First-principles data

| Crystal | Space group | Case | Method | Remark | Result |
|---|---|---|---|---|---|
| amorphous SiO2 on (-201) β-Ga2O3 | - | Ga atom (bonded to 4 O at 1.81 to 1.94 Å; 0.6 Å into the β-Ga2O3 from the interface) in a stack | r²SCAN ΔSCF on HSE06 geometries | atoms' shifts narrowly missed their lab check; one small model of the interface | Ga 2p core-level shift relative to the mean binding energy inside the β-Ga2O3 0.20 eV |
| Si | Fd-3m | ordered alloy with Pb on 1 of 16 Si sites, neutral Si15Pb cell of symmetry F-43m, in tension along [111], other stresses relaxed | r²SCAN | - | energy relative to the unstrained structure at 1% tensile strain 1.1 meV atom⁻¹; energy relative to the unstrained structure at 2.5% tensile strain 7.0 meV atom⁻¹; energy relative to the unstrained structure at 5% tensile strain 27.2 meV atom⁻¹; energy relative to the unstrained structure at 7.5% tensile strain 59.2 meV atom⁻¹; energy relative to the unstrained structure at 10% tensile strain 101.3 meV atom⁻¹; energy relative to the unstrained structure at 12.5% tensile strain 151.3 meV atom⁻¹ |
| O2 adsorbed on the clean α-MoO3(010) surface | - | associative (non-dissociative) adsorption at 0.77 nm⁻² | r²SCAN+rVV10 | - | min. nonbonded d(O···Mo), O in adsorbate, Mo in surface 3.67 Å; largest O-O bond length change upon adsorption -0.001 Å |
| Mo(110), with half a layer of O in threefold hollows (2×1) | - | C atom (bonded to O and Ru, and to 2 Mo of the surface) of intact adsorbed tricarbonyl(2,3-dimethylbutadiene)ruthenium, coverage 0.89 per nm² | r²SCAN ΔSCF on r²SCAN+rVV10 geometries | not checked against measurements; at best metastable, as a reacted form is lower | shift in carbon 1s binding energy, after adding the work function of the surface without adsorbates, from that of carbon bonded to oxygen and ruthenium in Ru(dmbd)(CO)3 vapor -3.23 eV; initial-state part of the C 1s shift (relative to C bonded to O and Ru in gaseous Ru(dmbd)(CO)3, after adding the adsorbate-free surface's work function) 0.13 eV; final-state (screening) part of the C 1s shift (relative to C bonded to O and Ru in gaseous Ru(dmbd)(CO)3, after adding the adsorbate-free surface's work function) -3.36 eV |
| PSG with a 1:8 P:Si atomic ratio (modeled as Si32P4O74) | - | reaction P-O + NH3 → P-NH2 + H-O of one molecule with one P-O bond, attack on P in one PO4 unit, breaking a representative 1.55 Å bond to the O that bridges 1 P and 1 Si at 147° | r²SCAN+rVV10 | this method missed its lab check on reaction energies; the glass is a bond-switching model | Gibbs energy of reaction Δ_rG (25 °C, all partial pressures 1 bar) 1.11 eV; Gibbs energy of reaction Δ_rG (400 °C, all partial pressures 1 bar) 1.75 eV; Gibbs energy of reaction Δ_rG (900 °C, all partial pressures 1 bar) 2.54 eV |
| fluorinated monoclinic HfO2(-111), with 18.3 F per nm² | - | reaction Hf(hfac)* + 3 F* → Hf vacancy + HfF3(hfac)(g) at a top Hf atom (originally bonded to already come out onto the surface, 6.3 Å from its site, and has 6 F), in a rebuilt form of the surface, 1.31 nm² cell | rev-vdW-DF2//r²SCAN+rVV10 | not checked against measurements; the surface has many rebuilt forms, and lower ones may exist; the surface is metastable, as it has a lower form | ΔE_des of the etch product 2.30 eV |
| amorphous sp²-bonded BN | - | one HF molecule, at one cell's lowest site, centred 2.67 Å from the nearest atom of the undisturbed glass, closest contact H to N 1.68 Å | r²SCAN+rVV10 | not checked against measurements; the glass is a bond-switching model; for the intact gas, which may also react with the glass | energy of solution from the gas phase (negative if energetically favourable) -0.62 eV; ΔZPE of dissolution 0.07 eV |
| the gas-phase reaction Si(nPr)Cl3 → SiHCl3 + propene | - | - | PBE0-D3(BJ) | not checked against measurements | one-step activation enthalpy at 298 K 309.5 kJ mol⁻¹; ΔS‡ (298 K, 1 bar), one step -4 J/(mol K) |
| one Ti atom on free-standing monolayer 1H-MoSe2 with two neighbouring empty Se columns | - | - | HSE06+rVV10 on r²SCAN+rVV10 geometries | not checked against measurements; leaving the opening costs more | permeation barrier across the sheet, referenced to the landing site 0.48 eV; permeation barrier across the sheet, referenced to the lowest-energy site 0.66 eV |
| I_Mo in MoSi2(10-11) (hexagonal, Si termination, site depth 4.6 Å) | - | - | BEEF-vdW on rescaled rev-vdW-DF2 geometries | the same calculation in rev-vdW-DF2 missed its lab check on pure metals; metastable, as a structure with a displaced host atom lies lower | reaction energy for substituting I for Mo, consuming HI(g) and yielding ½ H2(g) and Mo(s) 7.69 eV |
| 2H-MoSe2 | P63/mmc | interstitial P | DD-RSH-CAM | a lower state may be missing; this method missed its lab check on levels | ZPL energy for electron capture by the 0 charge state 1.01 eV; lattice relaxation energy for electron capture by the 0 charge state 0.09 eV; mean phonon energy of the q → q − 1 electron-capture transition with q = 0 29 meV; lower-bound estimate of the Huang–Rhys parameter S for electron trapping in charge state 0 3.0; classical activation energy for non-radiative electron capture by a centre of charge 0 2.51 eV; PL peak position for radiative electron capture by the 0 charge state 0.93 eV |
| *CH3C(CH)NC(CH3)NC(CH2)CH2 + *O → *CH3C(C)NC(CH3)NC(CH2)CH2 + *OH on Cu(111) | - | - | rev-vdW-DF2 | this method missed its lab check | activation barrier with respect to the separately adsorbed reactants 1.28 eV |
| one Zn atom on free-standing pristine monolayer 1H-MoTe2 | - | - | HSE06+rVV10 on r²SCAN+rVV10 geometries | the same calculation in r2SCAN+rVV10 missed its lab check | E_ads at the most favorable site, referenced to the isolated atom, positive for binding 0.25 eV; E_TS − E_free atom for penetration through the sheet 1.60 eV |
| SiClF3* → SiClF2* + F* on the Ni/Si-terminated NiSi(010) surface (lattice parameters b < a < c) | - | - | harmonic transition-state theory on r²SCAN+rVV10//rev-vdW-DF2 | the same calculation in rev-vdW-DF2 missed its lab check on barriers | log10 k_fwd (s⁻¹) at 200 °C 4.6; log10 k_fwd (s⁻¹) at 300 °C 5.9; log10 k_fwd (s⁻¹) at 400 °C 6.8; log10 of the reverse reaction rate per site in s⁻¹ at unit coverages and 300 °C -2.8; log10 of the reaction probability per incident gas molecule at 300 °C -7.2 |
| antipolar orthorhombic (Pbca) ZrO2 with Y on 6.25% of cation sites, compensating vacancies on 1.56% and uncompensated vacancies on 3.12% of O sites | - | fully relaxed Zr30Y2O61 supercell, one special quasi-random structure | LDA | not checked against measurements | minimum pseudocubic lattice parameter 5.000 Å; middle pseudocubic lattice parameter 5.042 Å; max(a_pc, b_pc, c_pc) 5.207 Å |
| a-Al2O3 slab with 7.2 surface OH per nm² | - | reaction C6H5S* + H2 → PhSH + H* at a full inhibitor layer of benzenethiol (bound by PhSH + OH* → C6H5S* + H2O; 2.7 per nm²), supercell area 1.11 nm², p_gas = 10 Pa | transition-state theory on HSE06-D3(BJ)//r²SCAN+rVV10 | r2SCAN+rVV10 missed its lab check on layers' densities and losses; a higher saddle may lie on the way; one patch of a glass that a learned potential made; the reference surface relaxed to a lower form; the slab has a lower form | log10 of the backward rate constant (s⁻¹) at 250 °C 8.6; log10 of the reactive uptake coefficient at 250 °C -16.0 |
| Si(OSiH3)2Cl–OSiH3 + H3O⁺(aq) (Si–O acid hydrolysis, SiO2 cluster model) | - | 3 additional explicit water molecules, 1 M etchant, associative mechanism | ωB97M-V/SMD//B3LYP-D4 | this method missed its lab check; the change with temperature is unreliable; a lower path may exist; probably too high, as the hydronium must stay beside the bond | free energy of activation ΔG_act (80 °C, max. rise from reactants or any prior minimum) 127.4 kJ mol⁻¹; log10 of the Eyring rate constant per bond (s⁻¹) at 80 °C and 1 M etchant -6.0; free energy of activation ΔG_act (160 °C, max. rise from reactants or any prior minimum) 143.6 kJ mol⁻¹; log10 of the Eyring rate constant per bond (s⁻¹) at 160 °C and 1 M etchant -4.4 |
| butanal adsorbed on hydroxylated anatase TiO2(001), with 4.7 terminal OH per nm² | - | associative (non-dissociative) adsorption at 0.78 nm⁻² | r²SCAN+rVV10 | the real surface's reconstruction is left out; at best metastable, as a reacted form is lower in r2SCAN+rVV10; a bond of the surface opens | adsorbate charge state from Bader charge analysis (net charge, electron gain negative) -0.03 e; adsorbate-induced shift of the vacuum level -0.69 eV |
| clean W(110) | - | MoCl5 adsorbed on a full inhibitor layer of 3-hexyne (bound by hexyne → C6H9* + ½ H2; 3.4 per nm²), less one molecule per cell,, cell footprint 1.48 nm² | transition-state theory on optB88-vdW//r²SCAN+rVV10 | not checked against measurements; with estimated vibrations | activation energy of non-dissociative desorption at 400 °C (Arrhenius) 4.13 eV; log10 of the molecular desorption rate constant in s⁻¹ at 250 °C -21.1; log10 of the molecular desorption rate constant in s⁻¹ at 400 °C -12.2; log10 of the molecular desorption rate constant in s⁻¹ at 550 °C -6.6 |
| WCl6 on α-cristobalite SiO2(101) with 4.9 single silanols per nm² | - | associative (non-dissociative) adsorption at 0.61 nm⁻² | r²SCAN+rVV10 | - | smallest H-acceptor separation among surface-donated O-H···Cl hydrogen bonds 2.34 Å; largest-magnitude change in W-Cl bond length on adsorption (signed) 0.038 Å |
| BOC(CH3)(CHC(CH3)(O)) adsorbed on the Co(0001) surface | - | - | r²SCAN+rVV10//rev-vdW-DF2 | the same calculation in rev-vdW-DF2 missed its lab check; some starts fell apart, so it may be short-lived | formation energy w.r.t. BH3(g) + H2O(g) + CH4(g) + H2(g) 3.50 eV |
| water-induced Si–O bond rupture facilitated by aqueous NH3 in the organosilicate low-k model compound Si(OSiH3)2(CH3)-OSiH3 | - | 3 additional explicit water molecules, 1 M etchant, associative mechanism | ωB97M-V/C-PCM//B3LYP-D4 | this method missed its lab check; the change with temperature is unreliable | log10 of the Eyring rate constant per bond (s⁻¹) at 80 °C and 1 M etchant -0.9 |
| gaseous NbF5 | - | - | PBE0-D3(BJ) | - | shortest Nb-F distance, centre to ligand 1.830 Å; max. Nb-F bond length (central atom to ligand) 1.863 Å; IAO charge on the central Nb 2.21 e; central-atom Nb charge from Bader charge analysis 3.12 e |
| the reaction IrH* → Ir* + H* on Al/Ir-terminated IrAl(110) | - | - | optB88-vdW//rev-vdW-DF2 | the same calculation in rev-vdW-DF2 missed its lab check | activation barrier relative to the adsorbed reactant 0.05 eV |
| Ir(cyclo[CCH2CH2CHCHCH2CH2CH])(MeCp) adsorbed on Ir(111) precovered with 5.0 O per nm² | - | 1.61 nm² cell | rev-vdW-DF2 | this method missed its lab check on clean surfaces | formation energy with Ir(s), CH4(g) and H2(g) as reference states 12.02 eV; adsorption energy penalty vs. the clean surface (positive = weaker binding) 0.66 eV |
| Si-O bond-breaking step in wet etching of Al silicate by aqueous HF (cluster model Si(OH)3-OAl(OH)2(H2O)) | - | 3 additional explicit water molecules, 1 M etchant, associative mechanism | LC-ωPBE-D3(BJ)/SMD//B3LYP-D4 | this method missed its lab check; includes the metal's uptake of water; the metal may hold too few waters; forms with a further bridge, which can be much lower, were left out | relative Gibbs energy of TS4 (2 H transfers, 25 °C, separated reactants taken as zero) 22.9 kJ mol⁻¹; relative Gibbs energy of intermediate 4 (adduct, 25 °C, separated reactants taken as zero) 9.2 kJ mol⁻¹; free-energy difference at 25 °C (fifth transition state, with Si–O cleavage, minus separated reactants) 17.2 kJ mol⁻¹; ΔG(separated reactants → product complex) at 25 °C -3.9 kJ mol⁻¹ |
| clean Ru(0001) | - | reaction Ru(chd)(CO)3 → Ru(chd)(CO)3* (between the inhibitors; Ru(chd)(CO)3 = tricarbonyl(1,3-cyclohexadiene)ruthenium) at a full inhibitor layer of trimethoxy(propyl)silane (bound by Si(nPr)(OMe)3 → SiC6H15O3* + ½ H2; 1.9 per nm²), cell footprint 1.57 nm² | optB88-vdW//r²SCAN+rVV10 | not checked against measurements; the inhibitors move aside, over an unknown barrier; the top may be a constrained point on the way into the layer | apparent barrier (transition state vs. separated reactants) 0.57 eV; E_a from the adsorbed state 1.40 eV |
| amorphous InGaZnO4 | - | In atom (neighbours O at 2.10, 2.11, 2.13, 2.16 and 2.35 Å; nearest metal Ga at 3.27 Å; 2.56 Å from the defect) at an O vacancy (charge +2; the missing O was bonded to 3 In and 1 Ga; nearest metals In at 2.2 Å, Ga at 2.4 Å, In at 2.4 Å, In at 2.6 Å and Ga at 3.4 Å) | HSE06 on r²SCAN geometries | such values missed their lab check, which had only other elements; a learned potential made the glass | quadrupole coupling constant C_Q of ¹¹⁵In -148 MHz; EFG asymmetry parameter η 0.23 |
| slab model of the monoclinic ZrO2 (011) surface (P21/c, free-standing, 8 cation layers) | - | biaxial strain ε = +3%, bare surfaces | r²SCAN+rVV10 | not checked against measurements | distance between cation planes 1 and 2, counting inward from the surface (average of top and bottom faces) 1.157 Å; distance between cation planes 2 and 3, counting inward from the surface (average of top and bottom faces) 2.300 Å; distance between cation planes 3 and 4, counting inward from the surface (average of top and bottom faces) 1.412 Å; distance between cation planes 4 and 5, counting inward from the surface (average of top and bottom faces) 2.183 Å |
| the reaction Ta(NH2)Br5* → Ta(HBr)(NH)Br4* on N-terminated ε-TaN(10-11) | - | - | optB88-vdW//rev-vdW-DF2 | this method puts whole depositions too far uphill | reaction energy with each species adsorbed separately 1.41 eV |
| amorphous In-Ga oxide (In:Ga = 2:1) | - | In atom (bonded to 5 O; 3.28 Å from the defect) at an O vacancy (charge +2; the missing O was bonded to 1 In and 2 Ga; nearest metals Ga at 2.1 Å, In at 2.4 Å, Ga at 2.6 Å, In at 3.3 Å and In at 3.3 Å) | r²SCAN | not checked against measurements; a learned potential made the glass; without the cell's charged background, about 0.2 eV higher per unit of positive charge; with the core hole its sign may differ | initial-state indium 1s core-electron binding energy minus its mean value in the film without defects -0.22 eV; defect-induced initial-state shift in the In 1s binding energy of the same atom 0.06 eV |
| CHCHCHCC dissociation into CHCHCH and C2 on the Si-terminated (011) surface of PtSi (lattice axes b < a < c) | - | - | optB88-vdW//rev-vdW-DF2 | the same calculation in rev-vdW-DF2 missed its lab check; the surface itself rearranges | activation barrier relative to the adsorbed reactant 2.03 eV |